DFT results

formula  symmetry  case  theory  remark  largest single-site spin moment (m_max) [Bohr magnetons]  observed
gadolinium sesquitelluride (Gd₂Te₃)  Pnma  (100) facet, 11.9 Å film  PBEsol  -  6.972  -
Ni2GeO4  Fd-3m  -  r²SCAN-L  -  1.608  ordered moment 2.2 μB (spinel, for Ni, neutron diffraction)
Ba2CuSi2O7  P-421m  -  r²SCAN+D3(BJ)  -  0.700  -
VGaO₃  Cmcm  (010) facet, 12.1 Å film  LDA+U  not the ground state  1.875  -
CaCoF₄  I4₁/a  (101) facet, 9.4 Å film  HISS  -  2.726  -
NaRuBi₂O₆  P2₁/c  (001) facet, 4.0 Å film  PBEsol  not the ground state  1.384  -
CaMn₂NAs  Cmcm  -  MS0  -  3.648  -
VSnS₄  Pmn2₁  freestanding sheet, 2 layers  HSE06+D3(BJ)  -  1.219  -
Cs₂LiPO₄  Cmc2₁  neutral H interstitial, 32-atom cell  PBEsol+D3(BJ)  doubtful: the cell's symmetry or starting geometry may have kept it from a lower structure  0.304  -
CsVSe₂  C2/c  (100) facet, 10.5 Å film  HSE06  -  2.030  -
Tl2ReCl2Br4  C2/m  (001) surface, 17.7 Å film  PBEsol  not the ground state  1.858  -
MgSnCoF₆  P312  (112̄0) facet, 8.0 Å film  r²SCAN+rVV10  -  2.682  -